{"compound": "graţianite (MnBi2S4)", "system": "neutral Bi vacancy defect (7-fold site), supercell size: 28 atoms", "method": "MS1", "remark": "not the ground state", "calculated ε(lowest unoccupied) − ε(highest occupied) [eV]": 0.000}
{"compound": "rock-salt PbSe", "space_group": "Fm-3m", "system": "neutral Se vacancy, 32-atom cell", "method": "BEEF-vdW", "calculated ε(lowest unoccupied) − ε(highest occupied) [eV]": 0.000}